compound & functional & Sc-C distance to the leaving ligand in the reactant [Å] & total Wiberg-Mayer bond order to the leaving ligand & relaxed force constant of the bond that breaks [N/m] & Bader charge on the leaving ligand in the reactant [e] & electronic dissociation energy to unrelaxed fragments [kJ/mol] \\
\hline
gas-phase reaction ScCp2(CF3) → ScCp2 + CF3 & PBE0-D3(BJ) & 2.247 & 0.55 & 158 & -0.74 & 413 \\
gas-phase reaction ScCp2(tBu) → ScCp2 + tBu & PBE0-D3(BJ) & 2.263 & 0.64 & 134 & -0.57 & 274 \\
gas-phase reaction ScMe3 → ScMe2 + Me & PBE0-D3(BJ) & 2.185 & 0.78 & 157 & -0.64 & 325 \\